Computed values

r2SCAN predicts that an O atom (bonded to 3 In and 1 Zn; 3.06 Å from the defect) at an O vacancy holding one H (charge -1; as H on metal; the missing O was bonded to 1 In, 1 Ga and 2 Zn; nearest metals Ga at 1.9 Å, Zn at 2.1 Å, In at 2.3 Å, Ga at 2.4 Å and Zn at 2.5 Å) in a-InGaZnO4 (cooling rate 270 K/ps) (remark: not checked against measurements; a learned potential made the glass; metals trap two of the electrons, and in HSE06 such forms are almost never as stable as charge +1; without the cell's charged background, about 0.2 eV higher per unit of positive charge; with the core hole its sign may differ) has an initial-state O 1s binding-energy shift (relative to its element's mean in the defect-free film) of -0.38 eV and an initial-state O 1s binding-energy shift (relative to the same atom without the defect) of 0.00 eV.